r2SCAN+rVV10 gives Cu adatom on a free-standing GaS monolayer containing a single top-layer S vacancy (adsorbed from above, 63-atom sheet supercell) a HOMO energy relative to the vacuum level on the atom's side of -4.89 eV and a lowest unoccupied molecular orbital (LUMO) energy with respect to the vacuum on the atom's side of the sheet of -4.25 eV.
HSE06+rVV10 on r2SCAN+rVV10 geometries predicts that Cu adatom on freestanding pristine h-BN monolayer, biaxially stretched by 4% (relaxed adsorbed position, 72 atoms per periodic cell of the sheet) has a HOMO energy relative to the vacuum level on the atom's side of -4.15 eV and a lowest unoccupied molecular orbital (LUMO) energy with respect to the vacuum on the atom's side of the sheet of -2.29 eV.
r2SCAN+rVV10 predicts that one Bi atom on free-standing pristine monolayer 1H-MoTe2 (where it lands, in a periodic sheet of 63 atoms) has a HOMO energy relative to the vacuum level on the atom's side of -4.87 eV and a lowest unoccupied molecular orbital (LUMO) energy with respect to the vacuum on the atom's side of the sheet of -3.87 eV.
r2SCAN+rVV10 predicts that free-standing pristine monolayer 1H-MoS2 has an E_HOMO − E_vac of -6.17 eV and an energy of the lowest unoccupied state referenced to the vacuum level of -4.39 eV.
HSE06+rVV10 on r2SCAN+rVV10 geometries gives one Bi atom on free-standing monolayer 1H-MoS2 with two neighbouring S vacancies in the upper face (where it lands from above, in a periodic sheet of 79 atoms) a HOMO energy relative to the vacuum level on the atom's side of -6.06 eV and a lowest unoccupied molecular orbital (LUMO) energy with respect to the vacuum on the atom's side of the sheet of -5.30 eV.
HSE06+rVV10 on r2SCAN+rVV10 geometries predicts that one Na atom on free-standing monolayer 1H-WS2 with two neighbouring empty S columns (where it lands, in a periodic sheet of 77 atoms) has a HOMO energy relative to the vacuum level on the atom's side of -5.13 eV and a lowest unoccupied molecular orbital (LUMO) energy with respect to the vacuum on the atom's side of the sheet of -4.20 eV.
r2SCAN+rVV10 gives Rh adatom on free-standing 1T-phase PtSe2 monolayer with a single Pt monovacancy (adsorbed from above, 47-atom sheet supercell) a HOMO energy relative to the vacuum level on the atom's side of -5.13 eV and a lowest unoccupied molecular orbital (LUMO) energy with respect to the vacuum on the atom's side of the sheet of -4.63 eV.
HSE06+rVV10 on r2SCAN+rVV10 geometries predicts that Pt adatom on freestanding pristine h-BN monolayer, biaxially stretched by 2% (relaxed adsorbed position, 72 atoms per periodic cell of the sheet) has a HOMO energy relative to the vacuum level on the atom's side of -5.86 eV and a lowest unoccupied molecular orbital (LUMO) energy with respect to the vacuum on the atom's side of the sheet of -2.93 eV.
r2SCAN+rVV10 predicts that one Au atom adsorbed on 4% biaxially tensile-strained free-standing pristine monolayer 1H-MoS2 (relaxed adsorbed position, 81 atoms per periodic cell of the sheet) has a HOMO energy relative to the vacuum level on the atom's side of -5.25 eV and a lowest unoccupied molecular orbital (LUMO) energy with respect to the vacuum on the atom's side of the sheet of -5.09 eV.
r2SCAN+rVV10 gives In single atom + V_Se(top) in free-standing 1H-MoSe2 monolayer (adsorbed from above, 80-atom sheet supercell) a HOMO energy relative to the vacuum level on the atom's side of -5.02 eV and a lowest unoccupied molecular orbital (LUMO) energy with respect to the vacuum on the atom's side of the sheet of -4.42 eV.
HSE06+rVV10 on r2SCAN+rVV10 geometries predicts that single K atom on unsupported 1H-phase MoS2 monolayer with one Mo atom removed (relaxed adsorbed position, 80 atoms per periodic cell of the sheet) has a HOMO energy relative to the vacuum level on the atom's side of -5.00 eV and a lowest unoccupied molecular orbital (LUMO) energy with respect to the vacuum on the atom's side of the sheet of -4.31 eV.
HSE06+rVV10 on r2SCAN+rVV10 geometries predicts that one Sb atom on freestanding single-layer h-BN with an isolated N monovacancy (adsorbed from above, 71-atom sheet supercell) has a HOMO energy relative to the vacuum level on the atom's side of -6.20 eV and a lowest unoccupied molecular orbital (LUMO) energy with respect to the vacuum on the atom's side of the sheet of -1.85 eV.
r2SCAN+rVV10 gives one Ta atom on free-standing monolayer h-BN with a single B vacancy whose 3 rim atoms are replaced by O (where it lands, in a periodic sheet of 71 atoms) a HOMO energy relative to the vacuum level on the atom's side of -3.52 eV and a lowest unoccupied molecular orbital (LUMO) energy with respect to the vacuum on the atom's side of the sheet of -2.32 eV.
HSE06+rVV10 on r2SCAN+rVV10 geometries gives one Ni atom on free-standing monolayer 1H-MoS2 with three empty S columns about one ring (where it lands, in a periodic sheet of 75 atoms) a HOMO energy relative to the vacuum level on the atom's side of -5.97 eV and a lowest unoccupied molecular orbital (LUMO) energy with respect to the vacuum on the atom's side of the sheet of -5.10 eV.
HSE06+rVV10 on r2SCAN+rVV10 geometries gives single Ru atom on unsupported 1H-phase WS2 monolayer with one W atom removed (relaxed adsorbed position, 80 atoms per periodic cell of the sheet) a HOMO energy relative to the vacuum level on the atom's side of -5.55 eV and a lowest unoccupied molecular orbital (LUMO) energy with respect to the vacuum on the atom's side of the sheet of -4.79 eV.
HSE06+rVV10 on r2SCAN+rVV10 geometries predicts that isolated Ca atom on a suspended pristine 1T-PtS2 monolayer (relaxed adsorbed position, 48 atoms per periodic cell of the sheet) has a HOMO energy relative to the vacuum level on the atom's side of -4.78 eV and a lowest unoccupied molecular orbital (LUMO) energy with respect to the vacuum on the atom's side of the sheet of -3.60 eV.
r2SCAN+rVV10 gives one Re atom on free-standing monolayer h-BN with a single B vacancy (where it lands, in a periodic sheet of 71 atoms) a HOMO energy relative to the vacuum level on the atom's side of -3.70 eV and a lowest unoccupied molecular orbital (LUMO) energy with respect to the vacuum on the atom's side of the sheet of -2.67 eV.
r2SCAN+rVV10 gives Rh single atom + V_S(top) in free-standing 1T-SnS2 monolayer (adsorbed from above, 47-atom sheet supercell) a HOMO energy relative to the vacuum level on the atom's side of -6.35 eV and a lowest unoccupied molecular orbital (LUMO) energy with respect to the vacuum on the atom's side of the sheet of -5.71 eV.
HSE06+rVV10 on r2SCAN+rVV10 geometries predicts that individual Co atom on a free-standing 1H-WSe2 membrane with a defect cut from its upper face by removing one W and three Se atoms bonded to it (adsorbed from above, 77-atom sheet supercell) has a HOMO energy relative to the vacuum level on the atom's side of -5.22 eV and a lowest unoccupied molecular orbital (LUMO) energy with respect to the vacuum on the atom's side of the sheet of -4.26 eV.
HSE06+rVV10 on r2SCAN+rVV10 geometries gives one Nb atom on free-standing monolayer 1H-MoS2 with two neighbouring empty S columns (where it lands, in a periodic sheet of 77 atoms) a HOMO energy relative to the vacuum level on the atom's side of -5.65 eV and a lowest unoccupied molecular orbital (LUMO) energy with respect to the vacuum on the atom's side of the sheet of -4.74 eV.
r2SCAN+rVV10 gives single Hf atom on unsupported 1H-phase WSe2 monolayer with one W atom removed (adsorbed from above, 80-atom sheet supercell) a HOMO energy relative to the vacuum level on the atom's side of -5.30 eV and a lowest unoccupied molecular orbital (LUMO) energy with respect to the vacuum on the atom's side of the sheet of -5.03 eV.
HSE06+rVV10 on r2SCAN+rVV10 geometries predicts that lone Cu adatom on a suspended 1H-MoS2 sheet, one layer thick, strained 4% in biaxial tension, with two nearest S vacancies on opposite surfaces (relaxed adsorbed position, 79 atoms per periodic cell of the sheet) has a HOMO energy relative to the vacuum level on the atom's side of -6.00 eV and a lowest unoccupied molecular orbital (LUMO) energy with respect to the vacuum on the atom's side of the sheet of -4.92 eV.
r2SCAN+rVV10 predicts that Ir single atom + V_Se(top) in free-standing 1T-HfSe2 monolayer (adsorbed from above, 47-atom sheet supercell) (remark: the spin state depends on the k-mesh) has a HOMO energy relative to the vacuum level on the atom's side of -5.88 eV and a lowest unoccupied molecular orbital (LUMO) energy with respect to the vacuum on the atom's side of the sheet of -5.85 eV.
r2SCAN+rVV10 gives one Au atom on free-standing monolayer h-BN with a single B vacancy (where it lands, in a periodic sheet of 71 atoms) a HOMO energy relative to the vacuum level on the atom's side of -5.37 eV and a lowest unoccupied molecular orbital (LUMO) energy with respect to the vacuum on the atom's side of the sheet of -3.89 eV.